formula & system & functional & remark & result \\
\hline
4H-SiC:Pb (P63mc, [Pb] = 3.0×10²¹ cm⁻³, 6.25% of Si sites) & neutral dopant in a periodic supercell, hexagonal site with 4 C neighbors, undoped r2SCAN lattice parameters, 3m site symmetry, without SOC & LAK on r²SCAN geometries & not checked against measurements; another form is close in energy, and other methods may prefer it; the valence band edge is ill-defined & doping-induced shift of the lowest sublevel of the split valence band edge -0.352 eV; Bloch spectral weight of the lowest level of the split VBM 46 %; doping-induced shift of the second-lowest sublevel of the split valence band edge 0.387 eV; weight of the second-lowest split VBM level in the spectral function 46 % \\
heavily doped GaAs (F-43m) with 1.56% substitution of As by Sn ([Sn] = 3.4×10²⁰ cm⁻³) & periodic charge-neutral doping, pristine r2SCAN lattice constants, SOC not included & TASK on r²SCAN geometries & not checked against measurements; its carriers are neither clearly free nor bound; the valence band edge is ill-defined & doping-induced shift of the lowest sublevel of the split valence band edge -0.289 eV; Bloch spectral weight of the lowest level of the split VBM 28 %; doping-induced shift of the second-lowest sublevel of the split valence band edge 0.193 eV; weight of the second-lowest split VBM level in the spectral function 71 % \\
heavily doped SiGe (F-43m) with 3.12% substitution of Ge by Zn ([Zn] = 7.3×10²⁰ cm⁻³) & ordered alloy, periodically repeated neutral dopants, lattice constants fixed at the undoped r2SCAN values, no SOC & HSE06 on r²SCAN geometries & not checked against measurements & doping-induced shift of the lowest sublevel of the split valence band edge -0.679 eV; Bloch spectral weight of the lowest level of the split VBM 14 %; doping-induced shift of the second-lowest sublevel of the split valence band edge 0.300 eV; weight of the second-lowest split VBM level in the spectral function 85 % \\
MgZnO2 in space group Pmc2₁ with 3.12% Nb substitution on the Mg sublattice, 6.6×10²⁰ cm⁻³ & ordered alloy, periodically repeated neutral dopants, lattice constants fixed at the undoped r2SCAN values, no SOC & DFT (r2SCAN) & not checked against measurements & doping-induced energy shift of the lowest VBM sublevel, majority spin -0.050 eV; spectral weight carried by the lowest level split from the top of the valence band, for majority spin 27 %; shift due to doping of the second-lowest majority-spin level arising from the splitting of the valence band maximum (VBM) 0.010 eV; spectral weight of the second-lowest majority-spin level derived from the valence-band edge 62 % \\
3C-SiC (F-43m) with Pb on 1.56% of the C sites (7.6×10²⁰ cm⁻³) & periodic array of neutral dopants, at the undoped r2SCAN lattice, no spin-orbit coupling & HSE06 on r²SCAN geometries & not checked against measurements & doping-induced shift of the lowest sublevel of the split valence band edge -0.134 eV; Bloch spectral weight of the lowest level of the split VBM 85 %; doping-induced shift of the second-lowest sublevel of the split valence band edge 1.286 eV; weight of the second-lowest split VBM level in the spectral function 11 % \\
heavily doped AlAs (F-43m) with 1.56% substitution of As by Ge ([Ge] = 3.4×10²⁰ cm⁻³) & periodic charge-neutral doping, pristine r2SCAN lattice constants, SOC not included & LAK on r²SCAN geometries & not checked against measurements; its carriers are neither clearly free nor bound; the valence band edge is ill-defined & shift due to doping of the lowest-energy minority-spin level arising from the splitting of the valence band maximum (VBM) -0.163 eV; VBM spectral weight in the lowest of its split levels (minority spin) 38 %; shift of the second-lowest minority-spin VBM-derived level upon doping 0.187 eV; minority-spin spectral weight of the second-lowest VBM sublevel 61 % \\
cadmium-doped germanium (Fd-3m) with a substitutional dopant concentration of 3.4×10²⁰ cm⁻³ (0.781 at.%) & periodic dopants in charge state q = 0, undoped lattice parameters from r2SCAN, w/o SOC, CB edge taken as E_c(L) & DFT (r2SCAN) & not checked against measurements & doping-induced shift of the lowest sublevel of the split valence band edge -0.369 eV; Bloch spectral weight of the lowest level of the split VBM 24 %; doping-induced shift of the second-lowest sublevel of the split valence band edge 0.195 eV; weight of the second-lowest split VBM level in the spectral function 75 % \\
BAs (F-43m) with Cd on 3.12% of the B sites (1.1×10²¹ cm⁻³) & periodic array of neutral dopants, at the undoped r2SCAN lattice, no spin-orbit coupling & LAK on r²SCAN geometries & not checked against measurements; its carriers are neither clearly free nor bound; the valence band edge is ill-defined & doping-induced shift of the lowest sublevel of the split valence band edge -0.779 eV; Bloch spectral weight of the lowest level of the split VBM 30 %; doping-induced shift of the second-lowest sublevel of the split valence band edge 0.419 eV; weight of the second-lowest split VBM level in the spectral function 66 % \\
HfS2 (P-3m1) with 1.04% As substitution for S (3.1×10²⁰ cm⁻³) & bulk layered structure, periodically repeated neutral impurities, r2SCAN+rVV10 lattice of the pure host, spin-orbit coupling not included & TASK on r²SCAN+rVV10 geometries & not checked against measurements & doping-induced energy shift of the lowest VBM sublevel, majority spin -0.175 eV; spectral weight carried by the lowest level split from the top of the valence band, for majority spin 8 %; shift due to doping of the second-lowest majority-spin level arising from the splitting of the valence band maximum (VBM) -0.007 eV; spectral weight of the second-lowest majority-spin level derived from the valence-band edge 18 %; change in energy on doping of the third-lowest level split from the valence band edge, majority spin 0.105 eV; majority-spin spectral weight of the third-lowest level of the split top of the valence band 63 % \\
P-doped ZnO (P63mc, 2.78% of Zn sites substituted, 1.2×10²¹ cm⁻³) & periodic array of neutral dopants, undoped r2SCAN lattice, site symmetry m, no SOC & DFT (r2SCAN) & not checked against measurements; another form is close in energy, and other methods may prefer it & doping-induced shift of the lowest sublevel of the split valence band edge -0.042 eV; Bloch spectral weight of the lowest level of the split VBM 34 %; doping-induced shift of the second-lowest sublevel of the split valence band edge 0.044 eV; weight of the second-lowest split VBM level in the spectral function 35 % \\
O-substituted Si (Fd-3m, dopant site fraction 3.12%, dopant density 1.5×10²¹ cm⁻³) & ordered uncharged dopants of point symmetry mm2, r2SCAN-optimized lattice of the undoped material, spin-orbit effects ignored & HSE06 on r²SCAN geometries & not checked against measurements; the host is distorted throughout the cell & doping-induced shift of the lowest sublevel of the split valence band edge -0.313 eV; Bloch spectral weight of the lowest level of the split VBM 43 %; doping-induced shift of the second-lowest sublevel of the split valence band edge 0.147 eV; weight of the second-lowest split VBM level in the spectral function 28 %; shift upon doping of the third-lowest split VB-edge level 1.304 eV; spectral weight of the third-lowest VBM-derived level 12 % \\
B-substituted In2O3 (Ia-3, 3.12% of In atoms replaced, dopant density 9.5×10²⁰ cm⁻³) & periodically repeated neutral dopants, site with 6 O neighbors and point symmetry 1, r2SCAN lattice constants of the pristine host, no SOC & HSE06 on r²SCAN geometries & not checked against measurements; another form is close in energy, and other methods may prefer it & doping-induced shift of the lowest sublevel of the split valence band edge -0.167 eV; Bloch spectral weight of the lowest level of the split VBM 34 %; doping-induced shift of the second-lowest sublevel of the split valence band edge 0.099 eV; weight of the second-lowest split VBM level in the spectral function 38 %; shift upon doping of the third-lowest split VB-edge level 0.233 eV; spectral weight of the third-lowest VBM-derived level 9 % \\
heavily doped AlP (F-43m) with 1.56% substitution of Al by Mg ([Mg] = 3.8×10²⁰ cm⁻³) & periodic charge-neutral doping, pristine r2SCAN lattice constants, SOC not included & HSE06 on r²SCAN geometries & not checked against measurements; its carriers are neither clearly free nor bound; the valence band edge is ill-defined & doping-induced shift of the lowest sublevel of the split valence band edge -0.226 eV; Bloch spectral weight of the lowest level of the split VBM 15 %; doping-induced shift of the second-lowest sublevel of the split valence band edge 0.084 eV; weight of the second-lowest split VBM level in the spectral function 84 % \\